Simulation summary

crystal, symmetry, case, observed, functional, remark, result
Ge2 Ho1 Li1 Te4, Cmmm, -, -, r2SCAN+rVV10, 4f moments left out, total magnetic moment per atom 0.00 μ_B/atom
Hf5Si4, P41212, (110) surface, -, r2SCAN meta-GGA, -, WF 4.42 eV
Mn1 N18 Nb35, Cm, -, -, r2SCAN meta-GGA, -, largest atomic magnetic moment 3.39 μB; magnetization 0.00 T; absolute spin polarisation at the Fermi level 0.00 %; FM stabilisation energy against the most favourable competing order -7 meV per magnetic atom
HfZrFe2Ru2Si2, P-4m2, -, -, r2SCAN meta-GGA, -, ρ 9.66 g cm⁻³; energy above the convex hull of competing phases 224 meV/atom; cohesive energy Ec 5.94 eV atom⁻¹
Sc2Sn3Br12, P21/m, -, -, r2SCAN meta-GGA, -, ρ 3.96 g cm⁻³; energy above the convex hull of competing phases 27 meV/atom; cohesive energy Ec 3.33 eV atom⁻¹
ordered Hf0.5Zr0.5O2, P-4m2, (103) face, -, r2SCAN meta-GGA, -, E_surf 1.44 J/m²
Mo2 S2 Se4 Si1, P2_1/c, -, -, r2SCAN meta-GGA, -, incompressibility 22 GPa
KGaGeSe4, I-4, -, -, r2SCAN+rVV10, -, modulus of elasticity in shear 10.2 GPa; Young modulus 26.3 GPa
Co3 Ga4, I-4m2, (001) face, -, RPBE, "on the first side of (001), nearest to Ga", RPBE energy barrier for dissociative chemisorption of H2(g) 0.36 eV
Si5C5H2, Cmc2_1, -, -, "the study of doping limits (r2SCAN+rVV10, against HSE06's band edges)", -, "n-type pinning energy below the CBM -1.22 eV; lowest Fermi level attainable by p-type doping, referenced to the VBM -0.02 eV"
ordered Mg0.75Zn0.25S, P-43m, (331) face, -, r2SCAN meta-GGA, -, E_surf 0.82 J/m²
Bi1 F2 In1 O2, Pbcm, -, -, r2SCAN+rVV10, -, ρ 8.05 g cm⁻³; cohesive energy Ec 4.28 eV atom⁻¹
Be8 S3 Se7 Zn2, P1, (101) face, -, r2SCAN+rVV10, -, E_surf 0.66 J/m²
As6 Ga1 In5 Te6 Zn6, Pm, -, -, HSE06 hybrid DFT, -, theoretical VBM–CBM gap 1.29 eV
PbLa6O4(PO4)4, P-1, -, -, "r2SCAN, of the electrons alone, at long wavelengths", -, refractive index (RI) 1.905; birefringence δ 0.034
CsBaCaH3S, P4/nmm, (001) surface, -, r2SCAN meta-GGA, -, E_surf 0.06 J/m²
B2 O7 Si2, P321, -, -, r2SCAN meta-GGA, -, incompressibility 12 GPa
Ac2 Ba1 Ge1 Se2, P6_3/mmc, -, -, r2SCAN+rVV10, -, average volume per atom 34.6 Å³/atom
Ag1 Cl6 Cs2 Lu1, Fm-3m, -, -, r2SCAN+rVV10, -, incompressibility 33 GPa
Al3 Ca1 O7 Sc1, P2_1/c, -, -, HSE06 hybrid DFT, -, average volume per atom 13.5 Å³/atom
F5 I1 Li2 Sr2, P4/nmm, -, -, r2SCAN meta-GGA, -, incompressibility 28 GPa
C3 Ra1 Si1, P6/mmm, -, -, r2SCAN meta-GGA, -, ρ 5.61 g cm⁻³; energy above the convex hull of competing phases 34 meV/atom; cohesive energy Ec 5.95 eV atom⁻¹; electronic DOS g(EF) 0.35 per eV per atom
As1 Gd16 O40 Si7, P1, -, -, r2SCAN meta-GGA, the magnetic order is undecided, total magnetic moment per atom 0.02 μ_B/atom
TiMoGa6, Cmcm, -, -, r2SCAN meta-GGA, -, ρ 7.64 g cm⁻³; energy above the convex hull of competing phases 99 meV/atom; cohesive energy Ec 3.61 eV atom⁻¹; electronic DOS g(EF) 0.36 per eV per atom
B7 C1 Mn2 Y2, Pmc2_1, -, -, r2SCAN meta-GGA, -, average volume per atom 9.6 Å³/atom
AlCr2N3, P-3m1, -, -, r2SCAN+rVV10, -, E_form -1.13 eV atom⁻¹
Cl3 Rb1 Sr1, R-3, -, -, r2SCAN+rVV10, -, modulus of elasticity in shear 5 GPa; Young modulus 14 GPa
Al1 Cd2 Rb1 Te4, I-42m, -, -, r2SCAN+rVV10, -, average volume per atom 34.4 Å³/atom
In1 La1 N2, Pnma, -, -, r2SCAN meta-GGA, -, average volume per atom 15.5 Å³/atom
Al1 Co3 Nb20 Pt6, P2/m, -, -, r2SCAN meta-GGA, -, average volume per atom 16.6 Å³/atom
copper germanium telluride (Cu2GeTe3), Cc, -, "Cu2GeTe3 (phase not stated): formation enthalpy = -92 kJ/mol (298 K, EMF)", r2SCAN+rVV10, -, E_form -0.10 eV atom⁻¹
Bi2 Cd1 S4, Fd-3m, -, -, r2SCAN+rVV10, -, E_form -0.51 eV atom⁻¹